Formula & Symmetry & Case & Method & Remark & Result \\
\hline
Cu$_{2}$Al & Cmcm & (001) surface plane, 4.2 Å thin film & WC & doubtful: it includes the strain energy of another functional's geometry & surface energy 1.60 J/m2 \\
potassium dichloroiodate & P6$_{3}$/mmc & barium replacing potassium (Ba$_\text{K}$), 1 out of 8 & HSE & - & calculated widest gap near the Fermi level 2.737 eV; calculated gap between filled and empty levels 0.000 eV \\
Nb$_{3}$Mo$_{4}$ & R-3 & - & MACE-MPA-0 (machine-learned potential) & - & bulk modulus 265 GPa \\
Hf$_{3}$FeRh$_{2}$ & P4/mmm & - & r²SCAN & - & formation energy -0.67 eV/atom \\
BeCd$_{4}$Se$_{2}$S$_{3}$ & C2 & - & r²SCAN & - & formation energy -0.82 eV/atom \\
MgCoNi2N & P4/mmm & - & HSE & - & largest spin moment on one atom 1.707 μB \\
MnFe$_{2}$F$_{8}$ & I-42m & (101) surface plane, 8.7 Å thin film & GGA-PBEsol & not the ground state & calculated band gap 0.00 eV \\
polydymite (trinickel tetrasulfide) & - & iron replacing nickel (Fe$_\text{Ni}$) (4-fold site), dopant: Fe, 8.33% & r²SCAN & - & lattice constant a 9.368 Å; mean distance from the doped site to its 4 nearest neighbours 2.100 Å; change in volume per atom -0.581 % \\
MgPt$_{5}$P & P4/mmm & - & LDA & - & density of states within about 0.4 eV of the Fermi level 0.419 states/eV per atom \\
TiNb2Mo3 & Amm2 & - & PET-MAD-S 1.6 (machine-learned potential) & - & bulk modulus 153 GPa \\
CuTiGe & I4/mmm & - & HSE12 & - & density of states within about 0.2 eV of the Fermi level 0.222 states/eV per atom \\
In2Se & Cmcm & (001) surface, 12.0 Å film & GGA-PBEsol & - & calculated band gap 0.00 eV \\